According to optB88-vdW//rev-vdW-DF2, the elementary step HCOOH* → CHOH* + O* on F-covered Mo(110) with 7.1 preadsorbed F atoms per nm² (lateral cell area: 1.12 nm²) (remark: the same calculation in rev-vdW-DF2 missed its lab check on clean surfaces' barriers; the barrier may be too high, as the path starts above the reactants' lowest state; the layer rearranges into a higher form than its reference, and a lower one may exist; any barrier to entering the layer is left out) has a transition-state energy relative to the gas-phase reactant of -0.91 eV.
At the HSE06 level, platinum at a substitutional site in silicon (lowest-energy configuration for each charge state) shows a triply degenerate eigenvalue of the elastic dipole tensor (q = +2, EF = Ev, > 0 for dilatation of the crystal) of -0.5 eV.
According to r2SCAN-D4//ωB97X-D3(BJ), gaseous RuMeF3⁻ (quartet, anion of: trifluoro(methyl)ruthenium) has an electronic energy of the S = 1/2 state relative to the S = 3/2 state of 0.75 eV.
At the detailed balance with unit sticking on rev-vdW-DF2 level, C₂H₆ adsorbed on the Si-terminated (112) surface of tetragonal MoSi₂ (remark: this method missed its lab check on binding energies) shows a log10(k_des/s⁻¹) at 200 °C of 11.8, a log10(k_des/s⁻¹) at 300 °C of 12.0 and a log10(k_des/s⁻¹) at 400 °C of 12.2.
At the r²SCAN level, cesium graphite (P6/mmm) (after r2SCAN structural relaxation) shows an average carrier speed at the Fermi level of 6.86 ×10⁵ m/s.
According to r2SCAN on HSE06 geometries, substitutional chromium on the indium site in bixbyite indium oxide (charge +1, spin 1, on the In site with 6 O at a mean 2.19 Å, about C2 symmetry, nucleus: In with 6 O at 2.12 to 2.32 Å, 3.82 Å from the atom with the most spin, mean of 2 alike) (remark: the isotropic part lacks core polarization) has a ¹¹⁵In isotropic hyperfine constant of 17.1 MHz and an anisotropic ¹¹⁵In hyperfine interaction constant b (A∥ = a + 2b) of 0.68 MHz.
According to optB88-vdW//rev-vdW-DF2, CNH2 adsorbed on Si-terminated TaSi2(10-12) (remark: the same calculation in rev-vdW-DF2 missed its lab check; the surface itself rearranges) has an E_form (ref. CH₄(g), NH₃(g), H₂(g)) of 1.11 eV.
At the B3LYP-D4/C-PCM level, the second intermediate in the aqueous cleavage of the Y-O bond of Y(OH)2(H2O)-OSi(OH)3 (a cluster model of a silicate of Y) by HF (3 further explicit waters, etchant at 1 mol/L, a path on which the metal first binds the new group; at this point: with the bond whole and a new group other than water on the metal) shows an Y–O(leaving group) distance of 2.416 Å, an interatomic distance between Y and F in the new bond of 2.100 Å and a new bond–leaving group bond angle of 167 °.
According to ωB97M-V/SMD//B3LYP-D4 with 12 explicit outer waters, the neutral complex [YCl₂(OH)(H₂O)₄] in water (seven-coordinate pentagonal bipyramid, singlet spin state) (remark: a species may have a lower form) has a Σq_IAO(outer H2O) of 0.06 e.
According to PBE0-D3(BJ), gaseous Ru(hfac)2 (hfac: hexafluoroacetylacetonato) has an interatomic distance between the central ruthenium atom and the oxygen atom of the ligand of 1.999 Å, an IAO atomic charge at the Ru center of 1.05 e and a QTAIM atomic charge q(Ru) at the central atom of 1.33 e.
At the transition-state theory on rev-vdW-DF2//r2SCAN+rVV10 level, the reaction Ru(dmbd)(CO)3 → Ru(dmbd)(CO)2* + CO* (Ru(dmbd)(CO)3 = tricarbonyl(2,3-dimethylbutadiene)ruthenium) at a full inhibitor layer of butanethiol (bound by BuSH → C4H9S* + ½ H2; 5.6 per nm²) on bare TiN(100) (1.78 nm² cell, gas at 10 Pa) (remark: not checked against measurements; from a constrained structure, not a true saddle; its electronic state is in doubt; the inhibitors move aside, over an unknown barrier; the reference layer relaxed to a lower form; with estimated vibrations) shows a base-10 logarithm of the unimolecular rate constant from the adsorbed state in s⁻¹ at 250 °C of -49.8.
At the harmonic transition-state theory on RPBE//rev-vdW-DF2 level, AlH(CH₃)₂* dissociation to AlH(CH₃)* and CH₃* on the Al-terminated θ-CuAl₂(001) surface at a precoverage of 6.8 CH₃ nm⁻² (lateral cell area: 1.46 nm²) (remark: the saddle has no imaginary mode on a rigid slab; the surface itself rearranges; the layer rearranges into a higher form than its reference, and a lower one may exist) shows a log10 of the reactive sticking probability at 300 °C, assuming no blocking by the layer of -17.3.
According to r2SCAN+rVV10, P42/nmc ZrO₂ containing 6.25 cation% Y, compensating O vacancies on 1.56% and further uncompensated O vacancies on 1.56% of the O sites (zero stress, one Zr₃₀Y₂O₆₂ special quasirandom structure (SQS)) (remark: not checked against measurements) has an isotropic aggregate bulk modulus, (KV + KR)/2 of 192 GPa and a VRH shear modulus of 74 GPa.
According to PBEsol on r2SCAN+rVV10 geometries, a free-standing (100) film of 6 cation layers cut from antipolar orthorhombic (Pbca) HfO2 (indexed on a 10.0 × 5.2 × 5.0 Å cell, with 1 × (3 O replaced by 2 N) on each face per 26 Å² cell) (remark: not checked against measurements) has a specific surface energy (mean of both faces, relative to the crystal and free NH3 and H2O at 0 K) of 4.76 J m-2, a total energy referenced to the monoclinic (P21/c) bulk crystal and isolated NH₃ and H₂O at T = 0 K of 1345.1 meV per cation, an energy of the parent bulk crystal relative to the bulk monoclinic (P21/c) phase of 42.3 meV per cation, an E_sub per 2 N replacing 3 O (bare film reference, NH₃ source, H₂O by-product, negative if favorable) of 4.619 eV and a magnitude of the vacuum potential step across the slab of 0.00 eV.
At the r2SCAN+rVV10 level, one Kr atom in amorphous SiOCN with 11% H (modelled as Si40O40N18C10H14) (at one cell's bottleneck, in a ring of 11 Si, 2 C, 2 N and 7 O atoms, centred 2.29 Å from the nearest atom of the undisturbed glass, closest contact Kr to H 2.47 Å) (remark: not checked against measurements; the glass is a bond-switching model) shows an energy barrier for permeation from the gas phase to the highest saddle point on the most favourable path through the glass of 0.54 eV, an Ea for diffusion (highest transition state on the easiest route through the glass vs. the most stable site) of 0.86 eV and a ZPE correction to the activation energy of permeation of 0.02 eV.
According to vdW-DF2, AlCl₃ adsorbate on the clean (111) surface of gold (molecularly adsorbed at 0.86 per nm²) (remark: the same calculation in r2SCAN+rVV10 missed its lab check; the real surface's reconstruction is left out; counts from the monomer, though the vapour can be largely dimers) has a ΔE_ads (negative means binding) of -0.73 eV.